InGaSe2 in Pmma by r2SCAN+D3(BJ) → electron effective mass 0.14 m_e
BSe in Fmm2, sheet, 1 layer by HSE06+D3 (remark: doubtful) → electron effective mass 0.28 m_e